Q: What does RPBE + Boltzmann transport give for Au₂Nb (P6/mmm) (remark: the same calculation in r2SCAN missed its lab check; the lattice has imaginary phonons at 295 K in one or more functionals)?
A: The λ_a at 295 K, electron mean free path from (ρλ)_a/ρ_ph,a is 9.77 nm, the phonon-limited electron mean free path at 295 K along the c axis, calculated as ρλ divided by the phonon-limited resistivity is 6.02 nm, the current-weighted electron mean free path along the a axis at 295 K is 10.4 nm and the current-weighted electron mean free path along the c axis at 295 K is 7.40 nm.

Q: What does r²SCAN with spin–orbit coupling + Boltzmann transport give for AgLi₂Sn (F-43m) (remark: the same calculation in r2SCAN missed its lab check)?
A: The electron mean free path λ at 295 K, from the ρλ product and the phonon-limited resistivity is 13.1 nm and the electronic mean free path at 295 K, weighted by contribution to the current is 13.9 nm.

Q: What does PBEsol + Boltzmann transport give for Ru₂Si (Pnma) (remark: the same calculation in r2SCAN missed its lab check; the mean free path is too short for Boltzmann transport to be reliable)?
A: The λ_a at 295 K, electron mean free path from (ρλ)_a/ρ_ph,a is 3.10 nm, the electron mean free path λ along b at 295 K, from the ρλ product and the phonon-limited resistivity is 3.92 nm, the phonon-limited electron mean free path at 295 K along the c axis, calculated as ρλ divided by the phonon-limited resistivity is 3.34 nm, the current-weighted electron mean free path along the a axis at 295 K is 3.58 nm, the current-weighted average electronic mean free path in the b direction at 295 K is 4.58 nm and the current-weighted electron mean free path along the c axis at 295 K is 3.81 nm.

Task: estimate the RPBE + Boltzmann transport result for body-centered cubic Li.
Answer: electron mean free path λ at 295 K, from the ρλ product and the phonon-limited resistivity 9.42 nm and electronic mean free path at 295 K, weighted by contribution to the current 12.0 nm

Task: estimate the r²SCAN + Boltzmann transport result for Li2MgIn (Fm-3m) (remark: this method missed its lab check).
Answer: electron mean free path λ at 295 K, from the ρλ product and the phonon-limited resistivity 13.3 nm and electronic mean free path at 295 K, weighted by contribution to the current 14.1 nm

Task: estimate the RPBE + Boltzmann transport result for Heusler GeNi₂Zn (remark: the same calculation in r2SCAN missed its lab check; the mean free path is too short for Boltzmann transport to be reliable).
Answer: electron mean free path λ at 295 K, from the ρλ product and the phonon-limited resistivity 2.39 nm and electronic mean free path at 295 K, weighted by contribution to the current 2.95 nm

Task: estimate the r²SCAN + Boltzmann transport result for BLuNi₄ (P6/mmm) (remark: this method missed its lab check).
Answer: λ_a at 295 K, electron mean free path from (ρλ)_a/ρ_ph,a 8.48 nm, phonon-limited electron mean free path at 295 K along the c axis, calculated as ρλ divided by the phonon-limited resistivity 8.87 nm, current-weighted electron mean free path along the a axis at 295 K 9.98 nm and current-weighted electron mean free path along the c axis at 295 K 9.64 nm

Task: estimate the RPBE + Boltzmann transport result for CsCl-type RhZn (remark: the same calculation in r2SCAN missed its lab check).
Answer: electron mean free path λ at 295 K, from the ρλ product and the phonon-limited resistivity 13.5 nm and electronic mean free path at 295 K, weighted by contribution to the current 15.2 nm